DFT results

When O trapped at a vacancy of Al in IrAl (Pm-3m) (O next to 4 Al and 1 Ir, one Ir atom moved from its own site to a site of Al, including the vacancy's formation, O taken from O2 gas, removed Al referred to the pure element) is calculated with r2SCAN+rVV10 on rescaled r2SCAN geometries (remark: not checked against measurements; the real crystal is probably full of vacancies, unlike this ideal one), the solution energy without ZPE correction is 1.90 eV and the solution energy including r2SCAN zero-point energy is 1.91 eV.

When an additional La atom in organosilicate glass (SiCOH) containing one CH3 group for every three Si (net charge 0, mean of per-cell minimum-energy sites) is calculated with r2SCAN meta-GGA (remark: not checked against measurements; the glass is a bond-switching model), the solution energy with respect to elemental bulk La is 0.53 eV and the incorporation energy relative to an isolated La atom is -3.40 eV.